Computed values

Y2MnSe4 in Fd-3m | r²SCAN+rVV10 | shear modulus G: 20.7 GPa | E-modulus: 55.6 GPa | Poisson ratio: 0.34 | calculated density: 4.75 g cm⁻³ | B: 59.8 GPa | elastic anisotropy (universal index): 0.39
CaLa11 in P6/mmm | r²SCAN | shear modulus G: 15.0 GPa | E-modulus: 37.3 GPa | Poisson ratio: 0.24 | calculated density: 5.74 g cm⁻³ | B: 23.9 GPa | elastic anisotropy (universal index): 0.18
SnTa3S6 in P63/mcm | r²SCAN | shear modulus G: 46.8 GPa | E-modulus: 115 GPa | Poisson ratio: 0.23 | calculated density: 6.69 g cm⁻³ | B: 66.5 GPa | elastic anisotropy (universal index): 0.94
rhombohedral Y4Ir2Ga in R-3m | r²SCAN | shear modulus G: 30.7 GPa | E-modulus: 83.2 GPa | Poisson ratio: 0.35 | calculated density: 8.29 g cm⁻³ | B: 95.0 GPa | elastic anisotropy (universal index): 0.80
tetragonal Ag4TeS4 in I4/m | r²SCAN | shear modulus G: 5.5 GPa | E-modulus: 16.0 GPa | Poisson ratio: 0.45 | calculated density: 5.34 g cm⁻³ | B: 52.6 GPa | elastic anisotropy (universal index): 9.8
tetragonal Pd2Bi in I4/mmm | r²SCAN | shear modulus G: 22.2 GPa | E-modulus: 62.9 GPa | Poisson ratio: 0.41 | calculated density: 12.6 g cm⁻³ | B: 121 GPa | elastic anisotropy (universal index): 2.2
monoclinic CsK(H6TeO6)(SO4) in P2_1/c | r²SCAN | shear modulus G: 11.9 GPa | E-modulus: 31.5 GPa | Poisson ratio: 0.32 | calculated density: 3.28 g cm⁻³ | B: 28.5 GPa | elastic anisotropy (universal index): 1.1
monoclinic C14H15NOS in Pc | r²SCAN+rVV10 | shear modulus G: 5.2 GPa | E-modulus: 13.8 GPa | Poisson ratio: 0.32 | calculated density: 1.36 g cm⁻³ | B: 11.1 GPa | elastic anisotropy (universal index): 1.6
SeO2 in P212121 | r²SCAN+rVV10 | shear modulus G: 20.3 GPa | E-modulus: 48.1 GPa | Poisson ratio: 0.18 | calculated density: 4.29 g cm⁻³ | B: 23.4 GPa | elastic anisotropy (universal index): 1.7 [experiment: SeO2 (downeyite, P42/mbc): density = 4.161 g/cm³ (X-ray)]
tetragonal Sc4ZrPd5 in P4/mmm | r²SCAN | shear modulus G: 37.1 GPa | E-modulus: 101 GPa | Poisson ratio: 0.37 | calculated density: 7.41 g cm⁻³ | B: 125 GPa | elastic anisotropy (universal index): 0.15
Ba2V3F12 in P-1 | r²SCAN+U | shear modulus G: 26.2 GPa | E-modulus: 68.2 GPa | Poisson ratio: 0.30 | calculated density: 4.65 g cm⁻³ | B: 54.1 GPa | elastic anisotropy (universal index): 0.78
tetragonal Mg4PdZn3 in P4/mmm | r²SCAN | shear modulus G: 28.1 GPa | E-modulus: 73.8 GPa | Poisson ratio: 0.31 | calculated density: 4.91 g cm⁻³ | B: 65.5 GPa | elastic anisotropy (universal index): 7.0
monoclinic BaY2F8 in C2/m | r²SCAN | shear modulus G: 37.7 GPa | E-modulus: 99.2 GPa | Poisson ratio: 0.32 | calculated density: 5.04 g cm⁻³ | B: 88.0 GPa | elastic anisotropy (universal index): 1.5 [experiment: density = 4.97 g/cm³ (monoclinic, single crystal)]
tetragonal HfPd9Bi2 in P4/mmm | r²SCAN | shear modulus G: 41.7 GPa | E-modulus: 114 GPa | Poisson ratio: 0.37 | calculated density: 12.8 g cm⁻³ | B: 150 GPa | elastic anisotropy (universal index): 0.28
tetragonal Y2RhAl4Ge2 in I4/mmm | r²SCAN | shear modulus G: 65.3 GPa | E-modulus: 160 GPa | Poisson ratio: 0.23 | calculated density: 5.17 g cm⁻³ | B: 98.1 GPa | elastic anisotropy (universal index): 0.09
orthorhombic Sc3P2 in Pnma | r²SCAN | shear modulus G: 63.9 GPa | E-modulus: 158 GPa | Poisson ratio: 0.24 | calculated density: 3.46 g cm⁻³ | B: 99.4 GPa | elastic anisotropy (universal index): 0.18